Computed values

Within DD-r2SCAN, aluminum-site tungsten in AlN (aluminum nitride) (energetically preferred configuration in each charge state) (remark: not checked against measurements) is found to have a min eig(P<sub>ij</sub>), elastic dipole tensor, q = +3, E<sub>F</sub> − E<sub>VBM</sub> = 0 (positive for expansion) of 1.2 eV, a middle principal elastic dipole moment at charge +3, Fermi level at VBM (sign convention: positive expands the crystal) of 1.2 eV and a maximum eigenvalue of the elastic dipole tensor P<sub>ij</sub> for q = +3 and E<sub>F</sub> = E<sub>VBM</sub> (positive = expansive) of 23.2 eV. Li on Zn's site in wurtzite ZnO (P63mc) (in its lowest form at each charge) was studied in DD-r2SCAN (remark: not checked against measurements), where its min eig(P<sub>ij</sub>), elastic dipole tensor, q = -1, E<sub>F</sub> − E<sub>VBM</sub> = 0 (positive for expansion) equals -3.7 eV, its middle principal elastic dipole moment at charge -1, Fermi level at VBM (sign convention: positive expands the crystal) equals -3.7 eV and its maximum eigenvalue of the elastic dipole tensor P<sub>ij</sub> for q = -1 and E<sub>F</sub> = E<sub>VBM</sub> (positive = expansive) equals -3.2 eV. Within r²SCAN, a fluorine interstitial defect in diamond (carbon) (lowest-energy structure on the migration pathway) (remark: depends on the cell's size; a rival form or path lies close; this method missed its lab check) is found to have a min eig(P<sub>ij</sub>), elastic dipole tensor, q = -1, E<sub>F</sub> − E<sub>VBM</sub> = 0 (positive for expansion) of 10.0 eV, a middle principal elastic dipole moment at charge -1, Fermi level at VBM (sign convention: positive expands the crystal) of 27.2 eV and a maximum eigenvalue of the elastic dipole tensor P<sub>ij</sub> for q = -1 and E<sub>F</sub> = E<sub>VBM</sub> (positive = expansive) of 74.5 eV. Hafnium-site silicon complexed with hafnium-site magnesium in HfO<sub>2</sub> (hafnium oxide) (Pca2<sub>1</sub>) (energetically preferred configuration in each charge state) was studied in DD-r2SCAN (remark: the supercell may bias an open shell's anisotropy; not checked against measurements), where its min eig(P<sub>ij</sub>), elastic dipole tensor, q = -3, E<sub>F</sub> − E<sub>VBM</sub> = 0 (positive for expansion) equals 4.3 eV, its middle principal elastic dipole moment at charge -3, Fermi level at VBM (sign convention: positive expands the crystal) equals 11.6 eV and its maximum eigenvalue of the elastic dipole tensor P<sub>ij</sub> for q = -3 and E<sub>F</sub> = E<sub>VBM</sub> (positive = expansive) equals 15.4 eV. An oxygen vacancy complexed with oxygen-site chlorine in zircon-type ZrSiO<sub>4</sub> (lowest-energy structure on the migration pathway) was studied in r²SCAN (remark: not checked against measurements), where its min eig(P<sub>ij</sub>), elastic dipole tensor, q = +3, E<sub>F</sub> − E<sub>VBM</sub> = 0 (positive for expansion) equals 3.9 eV, its middle principal elastic dipole moment at charge +3, Fermi level at VBM (sign convention: positive expands the crystal) equals 16.5 eV and its maximum eigenvalue of the elastic dipole tensor P<sub>ij</sub> for q = +3 and E<sub>F</sub> = E<sub>VBM</sub> (positive = expansive) equals 21.9 eV. A hydrogen interstitial defect in MnP-type nickel monosilicide (Pnma) (lowest-energy structure on the migration pathway) was studied in GGA-PBEsol (remark: not checked against measurements), where its P<sub>min</sub>, lowest principal value of the elastic dipole tensor P<sub>ij</sub> (P > 0 for expansion) equals 2.3 eV, its P<sub>2</sub>, elastic dipole tensor eigenvalue with P<sub>1</sub> ≤ P<sub>2</sub> ≤ P<sub>3</sub> (positive for expansion) equals 3.9 eV and its largest principal value of the elastic dipole tensor (positive for lattice expansion) equals 4.8 eV. A phosphorus interstitial defect in MgO (magnesium oxide) (lowest-energy structure on the migration pathway) was studied in GGA-PBEsol (remark: not checked against measurements), where its min eig(P<sub>ij</sub>), elastic dipole tensor, q = -1, E<sub>F</sub> − E<sub>VBM</sub> = 0 (positive for expansion) equals 31.4 eV, its middle principal elastic dipole moment at charge -1, Fermi level at VBM (sign convention: positive expands the crystal) equals 36.5 eV and its maximum eigenvalue of the elastic dipole tensor P<sub>ij</sub> for q = -1 and E<sub>F</sub> = E<sub>VBM</sub> (positive = expansive) equals 36.5 eV. Within DD-r2SCAN, a hydrogen interstitial defect complexed with hafnium-site titanium in HfZrO<sub>4</sub> (HZO) (Pc) (atomically ordered alloy, global-minimum geometry for each charge state q) (remark: not checked against measurements) is found to have a min eig(P<sub>ij</sub>), elastic dipole tensor, q = +1, E<sub>F</sub> − E<sub>VBM</sub> = 0 (positive for expansion) of -8.9 eV, a middle principal elastic dipole moment at charge +1, Fermi level at VBM (sign convention: positive expands the crystal) of -5.0 eV and a maximum eigenvalue of the elastic dipole tensor P<sub>ij</sub> for q = +1 and E<sub>F</sub> = E<sub>VBM</sub> (positive = expansive) of -2.0 eV.